First-principles data

orthorhombic NbNiP (#62), after r2SCAN structural relaxation, unit cell with b < a < c / DFT (r2SCAN) / vF (Fermi-surface average) 4.08 ×10⁵ m/s